tetragonal strontium hydride chloride (SrHCl) (space group P4/nmm, #129) / r2SCAN, Reuss's bound at 300 K / r2SCAN-calculated K_Reuss at 300 K: 38 GPa
hexagonal TmIr3B2 (space group P6/mmm, #191) / r2SCAN, Reuss's bound at 300 K / r2SCAN-calculated K_Reuss at 300 K: 256.9 GPa
LiBaF3 (space group Pm-3m) / r2SCAN, Reuss's bound at 300 K / r2SCAN-calculated K_Reuss at 300 K: 70.9 GPa; vs measured: bulk modulus = 74.24 GPa (cubic, 293 K, adiabatic, from single-crystal elastic constants, ultrasonic pulse)
Ag2GeO3 (space group P212121) / r2SCAN, Reuss's bound at 300 K / r2SCAN-calculated K_Reuss at 300 K: 82.3 GPa